Computed values

Within rev-vdW-DF2//r²SCAN+rVV10, the reaction Ru(chd)(CO)3 → Ru(chd)(CO)2* + CO* (Ru(chd)(CO)3 = tricarbonyl(1,3-cyclohexadiene)ruthenium) at a full inhibitor layer of ethanol (bound by EtOH → C2H5O* + ½ H2; 6.7 per nm²), less one molecule per cell, on clean TiN(100) (surface cell area 1.78 nm²) (remark: not checked against measurements) is found to have a reaction energy (from the separated reactants to the adsorbed products) of 1.06 eV. The reaction O-H* + Hf(NO3)4 → O-Hf(NO3)3* + HNO3 at a full inhibitor layer of bis(dimethylamino)dimethylsilane (bound by SiMe2(NMe2)2 + H* → SiC4H12N* + C2H7N; 1.7 per nm²) on a-HfO2 with a surface OH coverage of 6.7 per nm² (surface cell area 1.19 nm²) was studied in optB88-vdW//r²SCAN+rVV10 (remark: not checked against measurements; an unconfirmed saddle; one patch of a glass that a learned potential made), where its transition-state energy (relative to the separated reactants) equals -1.09 eV and its shift of the transition-state energy by the inhibitor (inhibited less uninhibited surface, each at its best site) equals 0.43 eV. The reaction Mo(PhEt)2 → Mo(PhEt)* + PhEt (Mo(PhEt)2 = bis(ethylbenzene)molybdenum) on α-cristobalite SiO2(101) with 4.9 Si-H per nm² (1.63 nm² cell) was studied in r²SCAN+rVV10 (remark: this method missed its lab check on barriers; a lower path may exist; from a constrained structure, not a true saddle), where its activation barrier (from the adsorbed state) equals 2.53 eV and its transition-state energy (relative to the separated reactants) equals 1.94 eV. Tricarbonyl(cycloheptatriene)molybdenum adsorbed on bare cobalt(0001) (0.84 nm² supercell, gas pressure 10 Pa) was studied in transition-state theory on optB88-vdW//r²SCAN+rVV10 (remark: not checked against measurements), where its log10 of the equilibrium fractional coverage by the intact molecule, ignoring reactions (250 °C) equals 0.0. Within r²SCAN+rVV10, an inhibitor layer of aniline (bound by aniline → C6H6N* + H*, opening a bond of the surface) on Si0.5Ge0.5(100) with Si-OH and Ge-H on every dimer, zigzagging between the two sides of the row (0.8 molecules per nm² in a 1.22 nm² surface cell) (remark: this layer may not form) is found to have a mean length of the N-Si bonds to the surface of 1.74 Å, a mean Bader charge of a molecule's largest adsorbed fragment of -0.80 e and a change in the cell's dipole moment from the uninhibited surface (positive if its positive end points outward) of 0.03 e Å. Within rev-vdW-DF2//r²SCAN+rVV10, the reaction C4H10N* + H2 → BuNH2 + H* at a full inhibitor layer of butylamine (bound by BuNH2 → C4H10N* + ½ H2; 6.1 per nm²) on bare tungsten(110) (surface cell area 1.48 nm²) (remark: r2SCAN+rVV10 missed its lab check on layers' densities and losses) is found to have a reaction energy (from the separated reactants to the adsorbed products) of 0.30 eV, a reaction energy (from the separated reactants to the separated products) of 0.43 eV and a desorption energy of the gaseous product of 0.13 eV. Bis(2,4-dimethylpentadienyl)ruthenium adsorbed on a full inhibitor layer of butanethiol (bound by BuSH → C4H9S* + ½ H2; 6.1 per nm²), less one molecule per cell, on bare copper(111) (surface cell area 1.48 nm²) was studied in r²SCAN+rVV10, where its shortest distance from the molecule's H to an inhibitor's H equals 2.21 Å, its height of the precursor's Ru above the undisturbed layer's top heavy atom equals 2.8 Å and its net Bader charge of the adsorbed molecule equals 0.02 e. The reaction Hf(NMe2)4 → C8H23HfN4* + H* (by C-H scission, on the surface's metal atoms; Hf(NMe2)4 = tetrakis(dimethylamido)hafnium) at a full inhibitor layer of ethanol (bound by EtOH → C2H5O* + ½ H2; 7.8 per nm²), less one molecule per cell, on bare cubic TaN(100), distorted (surface cell area 1.54 nm²) was studied in rev-vdW-DF2//r²SCAN+rVV10 (remark: not checked against measurements; a product has no bond to the surface, and might desorb; its electronic state is in doubt; the ideal slab's distortion is peculiar to this cell), where its reaction energy (from the separated reactants to the adsorbed products) equals 0.69 eV.